Compound; System; Theory; Remark; XPS chemical shift ΔEb of the Zn 2p level relative to its mean in the defect-free film [eV]
amorphous gallium zinc oxide with an atomic Ga:Zn ratio of 1:2; "Zn atom (neighbours O at 1.85, 1.87 and 2.02 Å; nearest metal Zn at 2.80 Å; 2.31 Å from the defect) at an O vacancy (charge +2; the missing O was bonded to 1 Ga and 3 Zn; nearest metals Ga at 2.1 Å, Zn at 2.3 Å, Zn at 2.4 Å, Zn at 2.5 Å and Zn at 3.2 Å)"; HSE06 ΔSCF on r2SCAN geometries; "not checked against measurements; a learned potential made the glass; without the cell's charged background, about 0.2 eV higher per unit of positive charge"; 0.82